Calculated properties

Crystal & Space group & System & Functional & Remark & Formation energy per atom [eV per atom] & experiment \\
\hline
rhombohedral CuGaTi2O6 & R3 & - & PBEsol & - & -2.38 & - \\
monoclinic InCu2Sb & P21/m & - & PET-OMat-S (machine-learned potential) & - & 0.05 & - \\
rhombohedral CdGa4Sb4Se & R3m & - & PBEsol & - & -0.20 & - \\
tetragonal Ba2Au2STeF2 & P4mm & - & PET-MAD-S 1.6 (machine-learned potential) & - & -2.10 & - \\
tetragonal Sr4CuAuSb2 & P4/mmm & - & PBEsol & - & -0.73 & - \\
monoclinic Cu2ZnGeS2Se2 & C2 & - & HSE06 & - & -0.53 & - \\
hexagonal ScAgZn4 & P63mc & - & PET-OMAD-S (machine-learned potential) & - & -0.23 & - \\
CoSbSe4 & C2/m & - & MACE-MPA-0 (machine-learned potential) & doubtful: it includes the strain energy of another functional's geometry & -0.19 & - \\
tetragonal Zr2IrNi3Si4 & P-4m2 & - & PBEsol & - & -0.92 & - \\
tetragonal WCo3 & P4/mmm & - & LDA & doubtful: it includes the strain energy of another functional's geometry & 0.07 & - \\
tetragonal ZrVCu2Sn4 & P4mm & - & WC & doubtful: it includes the strain energy of another functional's geometry & -0.14 & - \\
trigonal RhPt6Ag3 & P3m1 & - & r2SCAN & - & 0.01 & - \\
Cu2SiSe4 & I-42m & - & MACE-MPA-0 (machine-learned potential) & - & -0.24 & - \\
tetragonal Ca2Ta2Ni11Pd & I4/mmm & - & r2SCAN & - & -0.09 & - \\
cubic U3As4 & I-43d & - & MS0 & doubtful: it includes the strain energy of another functional's geometry & -0.58 & formation enthalpy -720 kJ/mol (298 K) \\
tetragonal GePbC & I41md & - & PBEsol & - & 0.94 & - \\
tetragonal Zn4S2SeTe & P4/mmm & - & SevenNet-0 (machine-learned potential) & - & -0.35 & - \\
trigonal MnFe3Al2 & P-3m1 & - & r2SCAN & - & -0.08 & - \\
trigonal MgZnO2 & P3m1 & - & PBEsol+D3(BJ) & doubtful: it includes the strain energy of another functional's geometry & -2.08 & - \\
orthorhombic Zn3HgSe4 & Fmm2 & Aem2 configuration & PBEsol+D3(BJ) & doubtful: it includes the strain energy of another functional's geometry & -0.41 & - \\
tetragonal YCd2Al2 & I4/mmm & - & r2SCAN+SOC & - & -0.24 & - \\
rhombohedral Al7NP6 & R3m & - & PBEsol & - & -0.55 & - \\
monoclinic Sr3Zn3SeTeS4 & C2 & - & r2SCAN & - & -1.43 & - \\
tetragonal W2Co3Al & P4/mmm & - & PBEsol & - & -0.21 & - \\